HfSe2Br2 (space group C2/m) by LDA (remark: doubtful) -> hole conductivity effective mass (directional harmonic mean) 1.467 m₀